DFT results

1. Rh3 Ru3 V2 (Pmmm): DFT-r2SCAN width of the photon-energy range with hyperbolic dispersion 0.00 eV, interband ε_2 averaged over 800–2500 nm 65
2. Mg7InGa5 (Imm2): DFT-r2SCAN Bader partial charge averaged over Mg sites 1.26 e, Bader partial charge averaged over In sites -0.80 e, Bader partial charge averaged over Ga sites -1.58 e